{"formula": "rhombohedral InGa₆N₇", "sg": "R3, rhombohedral", "case": "carbon at the nitrogen position (site 1 of 3), 1-in-14 replacement", "xc": "DD-PBE0", "theoretical widest band gap in the vicinity of the Fermi level [eV]": 1.209, "net μ_spin per cell [μ_B]": 1, "largest atomic spin magnetic moment [μ_B]": 0.269}
{"formula": "MoZnInF6", "sg": "P312", "case": "neutral In interstitial, 27-atom cell", "xc": "DFT (r2SCAN)", "remark": "doubtful", "net μ_spin per cell [μ_B]": 10}
{"formula": "rhombohedral MgNi₄Ga₃", "sg": "R-3m, rhombohedral", "xc": "DFT (LDA)", "density of electronic states g(E) within roughly 0.4 eV on either side of the Fermi level [states/eV per atom]": 0.479}
{"formula": "triclinic Ti₇AlO₁₂", "sg": "P1, triclinic", "xc": "PBEsol+DMFT", "max. instantaneous d moment [μ_B]": 1.416}
{"formula": "Ta5Pd", "sg": "P4/mmm", "case": "neutral H interstitial, 24-atom cell, from the pure elements", "xc": "DFT-PBEsol", "energy of formation [eV]": -0.4}
{"formula": "Cd4STe3", "sg": "Pmm2", "case": "Al substituting for Cd (next to 4 Te), 1 in 16", "xc": "DFT (r2SCAN)", "cell parameter a [angstrom]": 4.529, "lattice constant b [angstrom]": 9.025, "lattice constant c [angstrom]": 6.349, "average bond length at the dopant site (4 nearest neighbors) [angstrom]": 2.651, "volumetric strain based on volume per atom [%]": -0.172}
{"formula": "rhombohedral CaPtAl₂", "sg": "R3m, rhombohedral", "case": "(11-20) facet, film 6.5 angstroms in thickness", "xc": "hybrid DFT (HSE06)", "remark": "doubtful: it includes the strain energy of another functional's geometry", "γ_surf [J m-2]": 1.2}
{"formula": "hexagonal BaTaSe₃", "sg": "P6₃/mmc, hexagonal", "case": "potassium at the barium position, 1-in-6 replacement", "xc": "DFT-PBEsol", "density of electronic states g(E) within roughly 0.4 eV on either side of the Fermi level [states/eV per atom]": 0.286}